Computed values

Formula; Symmetry; System; Theory; d(H–O) at the defect [Å]; d(H···O) from the defect H to the closest acceptor it faces [Å]; net integrated spin magnetization [Bohr magnetons]
monoclinic hafnium oxide; P21/c, no. 14; complex formed by interstitial hydrogen and hafnium-site lanthanum, q = 0, point group C1; r2SCAN meta-GGA; 0.977; 1.887; 0